Simulation summary

reaction between adsorbed Al(N(CH3)2)2 and adsorbed CuI that yields adsorbed Al(N(CH3)2)2I and an adsorbed Cu atom on the Al-terminated (001) surface of θ-CuAl2 | harmonic transition-state theory on r²SCAN+rVV10//rev-vdW-DF2 (remark: the same calculation in rev-vdW-DF2 missed its lab check on barriers; the surface itself rearranges) | log10(k_rev/s⁻¹) at 300 °C, per site at unit coverages 4.7
surface reaction CH2* → CH* + H* on the Si-terminated PtSi(011) surface (axes b < a < c) | harmonic transition-state theory on r²SCAN+rVV10//rev-vdW-DF2 (remark: the same calculation in rev-vdW-DF2 missed its lab check on barriers; the surface itself rearranges) | log10(k_rev/s⁻¹) at 300 °C, per site at unit coverages 0.3
H loss from adsorbed CHNH to give CNH* and H* on β-Mo2N(001) with Mo/N termination | harmonic transition-state theory on optB88-vdW//rev-vdW-DF2 (remark: the same calculation in rev-vdW-DF2 missed its lab check on barriers; the program warned about an electronic state) | log10(k_rev/s⁻¹) at 300 °C, per site at unit coverages 8.2
breakdown of Ru(CO)3 already adsorbed on ruthenium (10-11) into Ru(CO)2* and CO* | harmonic transition-state theory on optB88-vdW//rev-vdW-DF2 (remark: the same calculation in rev-vdW-DF2 missed its lab check on barriers; the barrier may be too low, as DFT didn't follow the whole path; an earlier saddle may be higher) | log10(k_rev/s⁻¹) at 300 °C, per site at unit coverages 7.7
IrH(PF3)4(a) → IrH(PF3)3(a) + PF3(a), IrAl(110), Al/Ir termination | harmonic transition-state theory on RPBE//rev-vdW-DF2 (remark: a lower path, on which other bonds change too, may exist) | log10(k_rev/s⁻¹) at 300 °C, per site at unit coverages -21.7 | log10 of the probability of reaction per surface impingement from the gas at 300 °C -24.1
reaction Cu(hfac)(vtms)* → Cu(vtms)* + hfac* on Cu(111), hfac: hexafluoroacetylacetonate, vtms: vinyltrimethylsilane, SiC5H12 | harmonic transition-state theory on RPBE//rev-vdW-DF2 (remark: a lower minimum than the products' lies just after the saddle) | log10(k_rev/s⁻¹) at 300 °C, per site at unit coverages 12.5
the reaction SiCl3CH2CHCH2* → SiCl2CH2CHCH2* + Cl* on Si-terminated CoSi2(111) | harmonic transition-state theory on RPBE//rev-vdW-DF2 | log10(k_rev/s⁻¹) at 300 °C, per site at unit coverages -3.1 | log10 of the probability of reaction per surface impingement from the gas at 300 °C -23.4
reaction CH3C* → CH3* + C* on the Si-terminated tetragonal MoSi2(112) surface | harmonic transition-state theory on RPBE//rev-vdW-DF2 (remark: the surface itself rearranges) | log10(k_rev/s⁻¹) at 300 °C, per site at unit coverages -3.8